{"formula": "4H-carborundum", "case": "substitutional Cl impurity at the C site next to a substitutional P impurity at the Si site, 4H polytype, charge -1, spin 1/2, on the hexagonal site of C and the quasi-cubic site of Si, about C1 symmetry, nucleus: C with 4 Si at 1.88 to 1.90 Å, 4.42 Å from the atom with the most spin", "xc": "PBEsol on HSE06 geometries", "isotropic ¹³C hyperfine coupling a [MHz]": 25.0, "axial ¹³C hyperfine coupling b (A∥ = a + 2b) [MHz]": 1.36, "net spin on the atom (in its Voronoi cell) [electrons]": 0.015}
{"formula": "C", "sg": "Fd-3m", "case": "Mg on C's site next to Sn on C's site, charge +2, spin 1, about C3v symmetry, nucleus: C with 4 C at 1.53 to 1.55 Å, 2.37 Å from the atom with the most spin, mean of 3 alike", "xc": "HSE06", "remark": "probably depends on the cell's size", "isotropic ¹³C hyperfine coupling a [MHz]": 5.23, "axial ¹³C hyperfine coupling b (A∥ = a + 2b) [MHz]": 1.62, "net spin on the atom (in its Voronoi cell) [electrons]": 0.022, "net s spin on the atom (in its PAW sphere) [electrons]": 0.002, "net p spin on the atom (in its PAW sphere) [electrons]": 0.016}